Computed values

Na2CdSiSe4 in I-4 by DFT-r2SCAN -> formation energy -0.93 eV/atom
intermetallic AgInSn$_{3}$ in No. 12 by DFT-PBEsol -> formation energy 0.03 eV/atom
lanthanum silicide (La$_{4}$Si$_{3}$) in No. 220 by MS0 (remark: doubtful: it includes the strain energy of another functional's geometry) -> formation energy -0.62 eV/atom
TiTa$_{2}$Si$_{4}$Ge$_{2}$ in No. 1 by DFT (LDA) (remark: doubtful: it includes the strain energy of another functional's geometry) -> formation energy -0.52 eV/atom
half-Heusler TiNiGe by MACE-MPA-0 (machine-learned potential) -> formation energy -0.63 eV/atom
intermetallic HfTa$_{2}$Rh$_{3}$Zn$_{6}$ in No. 35 by DFT (LDA) (remark: doubtful: it includes the strain energy of another functional's geometry) -> formation energy -0.31 eV/atom
silver gold gallium fluoride (Ag$_{2}$AuGaF$_{6}$) in No. 12 by DFT-HSE06 -> formation energy -1.69 eV/atom
NbSn3S8 in C2/m, sheet, 1 layer by optB88-vdW -> formation energy -0.53 eV/atom
La8AsP2NS3 in C2/m by DFT-r2SCAN -> formation energy -1.90 eV/atom
Ti2TaAl3 in Cmmm by DFT-r2SCAN -> formation energy -0.41 eV/atom
intermetallic Zr$_{3}$Nb$_{3}$Pt$_{2}$ in No. 155 by DFT-PBEsol -> formation energy -0.52 eV/atom
MgPb$_{2}$SSe$_{2}$ in No. 44 by DFT-PBEsol -> formation energy -0.76 eV/atom
intermetallic Pt$_{2}$Ni$_{3}$ in No. 6 by DFT-r2SCAN -> formation energy -0.08 eV/atom
Pd4AuIn in C2/m by r²SCAN+SOC (remark: doubtful: it includes the strain energy of another functional's geometry) -> formation energy -0.36 eV/atom
Ag$_{6}$SiSO$_{8}$ in No. 141 by r²SCAN+D3(BJ) -> formation energy -1.09 eV/atom
SnGeSi$_{4}$ in No. 119 by optPBE-vdW (remark: doubtful: it includes the strain energy of another functional's geometry) -> formation energy 0.11 eV/atom
LiAgAl2Sn2Se8 in Imm2 by SCAN (remark: doubtful: it includes the strain energy of another functional's geometry) -> formation energy -0.67 eV/atom
ordered InAs$_{0.25}$Sb$_{0.75}$ in No. 121 by r²SCAN+D3(BJ) (remark: doubtful: it includes the strain energy of another functional's geometry) -> formation energy -0.25 eV/atom
TiV2Ta3Ge3 in Amm2 by DFT-PBEsol -> formation energy -0.41 eV/atom
scandium tantalum niobium carbide (Sc$_{3}$TaNb$_{2}$C$_{6}$) in No. 12 by DFT-r2SCAN -> formation energy -0.84 eV/atom
ZnCu4NiSe8 in R3m by DFT-PBEsol -> formation energy -0.11 eV/atom
chromium cobalt iridium carbide (Cr$_{2}$CoIrC) in No. 12 by MS-PBEl (remark: doubtful: it includes the strain energy of another functional's geometry) -> formation energy 0.12 eV/atom
InAlTe3 in R3m by HSE06+D3(BJ) (remark: doubtful: it includes the strain energy of another functional's geometry) -> formation energy -0.36 eV/atom
magnesium copper arsenide (MgCuAs) in No. 186 by r²SCAN+rVV10 -> formation energy -0.40 eV/atom
intermetallic Au$_{2}$In$_{6}$Sn in No. 164 by BEEF-vdW (remark: doubtful: it includes the strain energy of another functional's geometry) -> formation energy -0.06 eV/atom
Ba2V3O9 in P21 by AM05 (remark: doubtful: it includes the strain energy of another functional's geometry) -> formation energy -2.80 eV/atom
HgZnS2 in Pna21 by PET-OMAD-S (machine-learned potential) -> formation energy -0.50 eV/atom
intermetallic MgPd$_{8}$ in No. 139 by DFT (LDA) (remark: doubtful: it includes the strain energy of another functional's geometry) -> formation energy -0.21 eV/atom
hafnium zirconium cobalt silicide (HfZr$_{2}$Co$_{4}$Si$_{4}$) in No. 44 by DFT-r2SCAN -> formation energy -0.78 eV/atom
Lu$_{6}$PS$_{4}$ in No. 63 by DFT-HSE06 -> formation energy -1.74 eV/atom
scandium tantalum carbide (Sc$_{2}$Ta$_{3}$C$_{4}$) in No. 12 by r²SCAN+SOC (remark: doubtful: it includes the strain energy of another functional's geometry) -> formation energy -0.85 eV/atom
barium gold germanide (BaAu$_{3}$Ge) in No. 107 by r²SCAN+SOC (remark: doubtful: it includes the strain energy of another functional's geometry) -> formation energy -0.56 eV/atom